## CCHCHCHC* dissociation into CHCHCHC* and C* on the Al-terminated γ-TiAl(110) surface
RPBE//rev-vdW-DF2 results
remark: not checked against measurements
ΔE$_r$ (each adsorbed species calculated separately): 0.35 eV

## HCl* dissociation into Cl* and H* on O-precovered, Si-terminated tetragonal MoSi$_2$(112) (14.5 O/nm²), cell cross-section 1.24 nm^2
r2SCAN+rVV10//rev-vdW-DF2 results
remark: not checked against measurements; the surface itself rearranges; the layer rearranges into a higher form than its reference, and a lower one may exist; the layer has a lower arrangement that the search missed; may include a further rebuilding of the surface
ΔE$_r$ (each adsorbed species calculated separately): -1.56 eV